First-principles data

| Formula | Space group | Case | Theory | Electron effective mass m* [m_0] |
|---|---|---|---|---|
| SnGe$_{2}$SiO$_{8}$ | Imm2 | at 8 GPa | vdW-DF-C09 | 0.27 |
| ScPb$_{2}$NbO$_{6}$ | Amm2 | - | LAK | 1.12 |